First-principles data

* LaPt2Ga (P63/mmc, hexagonal): DFT-r2SCAN unscreened Drude plasma frequency ħω_p 4.96 eV, lowest bare plasma energy over all polarisations 4.26 eV, energy of the lowest-lying plasmon 12.29 eV, plasmonic figure of merit −ε′/ε″ at 633 nm 0.30, αs (opaque sample) 40 %, T_lum (film thickness 10 nm) 39 %
* CsNiPaS3 (P21/m, monoclinic): DFT-HSE06 maximum absolute local magnetic moment on Ni (atomic-sphere integration) 0.90 μ_B, maximum absolute local magnetic moment on Pa (atomic-sphere integration) 0.78 μ_B